formula; space group; system; theory; remark; result
In3Sc3WO12; #148; randomly mixed alloy; DFT (r2SCAN); -; "average In–O nearest-neighbor distance 2.19 Å; average Sc–O nearest-neighbor distance 2.14 Å"
Zn0.65Cd0.35SnAs2; #122; randomly mixed alloy; r²SCAN+rVV10; -; "average Cd–As nearest-neighbor distance 2.62 Å; average Zn–As nearest-neighbor distance 2.47 Å"
Mo0.25Al0.75P; #216; randomly mixed alloy; DFT (r2SCAN); -; "average Al–P nearest-neighbor distance 2.37 Å; average Mo–P nearest-neighbor distance 2.43 Å"
Pt0.254Au0.746; #225; randomly mixed alloy; DFT (r2SCAN); -; "mean separation between nearest-neighbor gold atoms 2.89 Å; average Au–Pt nearest-neighbor distance 2.87 Å; mean separation between nearest-neighbor platinum atoms 2.85 Å"
Cu2ZrIn0.5Al0.5; #225; randomly mixed alloy; DFT (r2SCAN); -; "average Cu–In nearest-neighbor distance 2.78 Å; average Cu–Al nearest-neighbor distance 2.68 Å"
Ag0.125Cu0.875AlTe2; #122; randomly mixed alloy; r²SCAN+rVV10; -; "average Cu–Te nearest-neighbor distance 2.57 Å; average Ag–Te nearest-neighbor distance 2.73 Å"
Cu2Zn0.5Fe0.5GeS4; #121; randomly mixed alloy; DFT (r2SCAN); -; "average Zn–S nearest-neighbor distance 2.35 Å; average Fe–S nearest-neighbor distance 2.32 Å"
Sn0.5Y0.5MgCu4; #216; randomly mixed alloy; DFT (r2SCAN); -; "average Y–Mg nearest-neighbor distance 3.13 Å; average Y–Cu nearest-neighbor distance 2.95 Å; average Sn–Mg nearest-neighbor distance 3.02 Å; average Sn–Cu nearest-neighbor distance 2.93 Å"
SrGe0.125Si0.875O3; #15; randomly mixed alloy; DFT (r2SCAN); -; "average Si–O nearest-neighbor distance 1.63 Å; average Ge–O nearest-neighbor distance 1.75 Å"
As0.125Al1.875O3; #167; randomly mixed alloy; DFT (r2SCAN); The semilocal gap was 0.10 eV narrower at other k-points than at the end members' valleys, so the gap is too wide by about that; "average Al–O nearest-neighbor distance 1.92 Å; average As–O nearest-neighbor distance 2.09 Å"
CaSn0.625V0.375O3; #62; randomly mixed alloy; r²SCAN+U; -; "average V–O nearest-neighbor distance 1.96 Å; average Sn–O nearest-neighbor distance 2.05 Å"
Mg0.5Sc0.5Pd3; #221; randomly mixed alloy; DFT (r2SCAN); -; "average Sc–Pd nearest-neighbor distance 2.80 Å; average Mg–Pd nearest-neighbor distance 2.79 Å"
Cu2CdSnTe0.4S3.6; I-42m; random alloy; r²SCAN+rVV10; -; "average Cu–Te nearest-neighbor distance 2.57 Å; average Cu–S nearest-neighbor distance 2.30 Å; average Cd–Te nearest-neighbor distance 2.77 Å; average Cd–S nearest-neighbor distance 2.54 Å; average Sn–Te nearest-neighbor distance 2.71 Å; average Sn–S nearest-neighbor distance 2.44 Å"
Cu2Cd0.667Zn0.333GeSe4; I-42m; random alloy; DFT (r2SCAN); -; "average Cd–Se nearest-neighbor distance 2.66 Å; average Zn–Se nearest-neighbor distance 2.49 Å"
Cu3AsS3.583Se0.417; #121; randomly mixed alloy; DFT (r2SCAN); -; "average Cu–S nearest-neighbor distance 2.28 Å; average Cu–Se nearest-neighbor distance 2.40 Å; average As–S nearest-neighbor distance 2.27 Å; average As–Se nearest-neighbor distance 2.39 Å"
Sc0.75Nb0.25B2; #191; randomly mixed alloy; DFT (r2SCAN); -; "average Nb–B nearest-neighbor distance 2.49 Å; average Sc–B nearest-neighbor distance 2.50 Å"